Calculated properties

- CuIr₂Ta in #123, neutral point defect V_Cu, 32-atom cell: r2SCAN meta-GGA electronic DOS in a window of about ±0.4 eV centered on the Fermi energy 0.274 states/eV per atom
- Zn₄AgBa₂Ge₃ in #115: r2SCAN+SOC electronic DOS in a window of about ±0.4 eV centered on the Fermi energy 0.321 states/eV per atom
- In6Al7 in R-3m: HSE06 hybrid DFT electronic DOS in a window of about ±0.4 eV centered on the Fermi energy 0.381 states/eV per atom
- Sc₈HfGe₃N₃ in #8, middle pair: r2SCAN meta-GGA electronic DOS in a window of about ±0.4 eV centered on the Fermi energy 0.587 states/eV per atom
- Zn₁₁Ca in #141, neutral point defect V_Zn (site 1 of 3), 24-atom cell: HSE06 hybrid DFT electronic DOS in a window of about ±0.4 eV centered on the Fermi energy 0.194 states/eV per atom
- CuAu-type PtNi, point defect Ag_Ni, 25% Ag: HSE06 hybrid DFT electronic DOS in a window of about ±0.4 eV centered on the Fermi energy 0.313 states/eV per atom, spin polarization near the Fermi level -23.78 %, net μ_spin per cell 4.757 μB, largest local spin magnetic moment μ_spin 1.386 μB
- W₂Nb₃Ta₃C₄ in #156, neutral point defect V_Ta (site 2 of 3), 48-atom cell: r2SCAN meta-GGA electronic DOS in a window of about ±0.4 eV centered on the Fermi energy 0.407 states/eV per atom
- Pt₂RhMg₃ in #164, point defect Cd_Mg (next to 4 Pt and 4 Rh), 1 in 24: TM electronic DOS in a window of about ±0.4 eV centered on the Fermi energy 0.246 states/eV per atom
- Cr₂WTiN₂ in #99, point defect S_N (next to 1 Cr, 1 Ti and 4 W), 1 in 8: optB88-vdW electronic DOS in a window of about ±0.4 eV centered on the Fermi energy 0.522 states/eV per atom
- AlPt₃ in #140, point defect Ta_Pt (site 1 of 2), 1 in 24: r2SCAN meta-GGA electronic DOS in a window of about ±0.4 eV centered on the Fermi energy 0.441 states/eV per atom
- Mn₃Nb₂Ti in #123: DFT-LDA electronic DOS in a window of about ±0.4 eV centered on the Fermi energy 0.701 states/eV per atom
- GaRu₃Ti₂ in #164, point defect Ge_Ga, 1 in 6: DFT (PBEsol) electronic DOS in a window of about ±0.4 eV centered on the Fermi energy 0.522 states/eV per atom
- Pd₃Ba₈P in #166, neutral point defect P_Pd, 24-atom cell: r2SCAN+SOC electronic DOS in a window of about ±0.4 eV centered on the Fermi energy 0.738 states/eV per atom
- Rh₄LaGe₂ in #136, neutral point defect V_Rh, 28-atom cell: optB88-vdW electronic DOS in a window of about ±0.4 eV centered on the Fermi energy 0.736 states/eV per atom
- ReW₃Se₈ in #25, point defect Mo_W (site 3 of 3), 1 in 6: mBEEF (remark: doubtful: the average over energy may be far from the value at the Fermi level itself, and can even change the other way) electronic DOS in a window of about ±0.4 eV centered on the Fermi energy 0.215 states/eV per atom
- Mn₃CrMo₂ in #166: r2SCAN meta-GGA electronic DOS in a window of about ±0.4 eV centered on the Fermi energy 1.246 states/eV per atom
- AuBa₂N₂ in #2, neutral point defect V_Ba, 30-atom cell: DFT (PBEsol) electronic DOS in a window of about ±0.4 eV centered on the Fermi energy 0.550 states/eV per atom
- PdGaF6 in P-1: HISS electronic DOS in a window of about ±0.4 eV centered on the Fermi energy 0.327 states/eV per atom
- Pt₂Ir₃La in #191, neutral point defect V_La, 36-atom cell: r2SCAN meta-GGA electronic DOS in a window of about ±0.4 eV centered on the Fermi energy 0.848 states/eV per atom
- Ag₂Ca₄Sr in #11, neutral point defect V_Ca (3-fold site), 28-atom cell: HSEsol electronic DOS in a window of about ±0.4 eV centered on the Fermi energy 0.690 states/eV per atom
- Pt₄SSe₇ in #156: r2SCAN+rVV10+SOC electronic DOS in a window of about ±0.4 eV centered on the Fermi energy 0.185 states/eV per atom
- Al₂Co₂RhRuTa₂ in #115: r2SCAN meta-GGA electronic DOS in a window of about ±0.4 eV centered on the Fermi energy 0.328 states/eV per atom, spin polarization near the Fermi level 95.30 %, largest local spin magnetic moment μ_spin 1.386 μB
- VMoS₃Se in #6: HISS electronic DOS in a window of about ±0.4 eV centered on the Fermi energy 0.274 states/eV per atom
- Ag₃Au₈Sr in #8: EV93 electronic DOS in a window of about ±0.4 eV centered on the Fermi energy 0.278 states/eV per atom